Calculated properties

According to perturbation theory (PBEsol), AgErTe₂ (P4̄2₁m) has an electronic dielectric constant supplied to AMSET of 12.3.

At the perturbation theory (r²SCAN) level, AcGaAlH (P3m1) (temperature: 300, bands: hse06, carriers: holes, doping: 19) shows an electronic dielectric constant supplied to AMSET of 27.1.